Computed values

| compound | symmetry | theory | remark | formation enthalpy [eV per atom] |
|---|---|---|---|---|
| CdAs<sub>4</sub> | P2<sub>1</sub>/c | DFT-HSE06 | doubtful: it includes the strain energy of another functional's geometry | -0.1 |
| V<sub>5</sub>W<sub>3</sub>Pd<sub>4</sub> | I4mm | PET-OMat-S (machine-learned potential) | - | 0.0 |
| Mn<sub>4</sub>FeNi<sub>5</sub> | P4/mmm | PET-OMat-S (machine-learned potential) | - | 0.0 |
| Ti2MoWGe4Si4 | C222 | PET-OMAD-S (machine-learned potential) | - | -0.4 |
| Y6NiSiGe | P-6 | optB86b-vdW | - | -0.5 |
| MgTiTa | P4/nmm | MS0 | doubtful: it includes the strain energy of another functional's geometry | 0.1 |
| Pb<sub>4</sub>GeTe<sub>5</sub> | I4 | DFT-PBEsol | - | -0.3 |
| Sr6Rh2Ag | P-31m | BEEF-vdW | doubtful: it includes the strain energy of another functional's geometry | -0.2 |
| TaNbN<sub>2</sub> | P3m1 | DFT-r2SCAN | - | -1.3 |
| CsCdBiBr<sub>6</sub> | P312 | DFT-r2SCAN | - | -1.3 |
| HfS<sub>2</sub>Br<sub>2</sub> | C2/m | r2SCAN+D3(BJ) | - | -1.5 |
| Cs<sub>2</sub>InCrI<sub>3</sub>Cl<sub>3</sub> | Fmm2 | optPBE-vdW | doubtful: it includes the strain energy of another functional's geometry | -1.4 |
| IrIn<sub>3</sub> | Pnma | DFT-PBEsol | - | -0.2 |
| Co6Ga2Al4ZnIn | C2/m | DFT-r2SCAN | - | -0.2 |
| Sr<sub>2</sub>SnSbP | Cm | DFT-PBEsol | - | -0.8 |
| BiSb<sub>3</sub>Se<sub>4</sub>Te<sub>2</sub> | Cm | rVV10 | - | -0.2 |
| La<sub>4</sub>YAu<sub>5</sub> | P4/mmm | BEEF-vdW | doubtful: it includes the strain energy of another functional's geometry | -0.8 |
| TaNbS<sub>4</sub> | I4<sub>1</sub>md | MS2 | doubtful: it includes the strain energy of another functional's geometry | -0.9 |
| MnNi<sub>3</sub> | I4/mmm | PET-OMat-S (machine-learned potential) | not the ground state | -0.1 |
| Cs<sub>2</sub>BaCdHgS<sub>4</sub> | Cm | AM05 | doubtful: it includes the strain energy of another functional's geometry | -1.0 |
| La3CeCu2O8 | Amm2 | MACE-MPA-0 (machine-learned potential) | - | -2.9 |
| Ti<sub>4</sub>CrN<sub>5</sub> | R-3m | DFT-r2SCAN | - | -1.7 |
| Nb<sub>6</sub>Zn<sub>2</sub>MgIn<sub>3</sub> | I4mm | DFT-r2SCAN | - | -0.1 |
| Cu<sub>3</sub>Au<sub>2</sub>Sn | C2 | PET-OMAD-S (machine-learned potential) | - | 0.0 |
| CaCuBi | F-43m | SOGGA | doubtful: it includes the strain energy of another functional's geometry | -0.5 |
| Sc<sub>2</sub>FeCo<sub>3</sub> | P6<sub>3</sub>/mmc | DFT-PBEsol | - | -0.3 |
| Y<sub>4</sub>SeS<sub>7</sub> | P1 | SevenNet-0+D3(BJ) (machine-learned potential) | - | -1.8 |
| Sc<sub>8</sub>AsPS<sub>4</sub> | Amm2 | MACE-MPA-0 (machine-learned potential) | - | -1.5 |
| ZrSnTe<sub>4</sub> | Imma | MACE-MPA-0 (machine-learned potential) | - | -0.5 |
| Ca<sub>3</sub>Pt<sub>4</sub>Si<sub>2</sub> | C2/m | DFT-PBEsol | - | -0.9 |
| Fe<sub>6</sub>IrPtAl<sub>8</sub> | I4/mmm | BEEF-vdW | doubtful: it includes the strain energy of another functional's geometry | -0.5 |
| Ru<sub>2</sub>O<sub>5</sub> | C2/m | DFT-PBEsol | - | -0.9 |